Computed values

PBE+U run on orthorhombic Ni2Li2Ge2O7 (space group Ama2, #40) finished: cell volume per atom = 13.3 A^3/atom
SevenNet-l3i5 (machine-learned potential) run on LiMg14BiO16 (space group P4/mmm) finished: cell volume per atom = 10.3 A^3/atom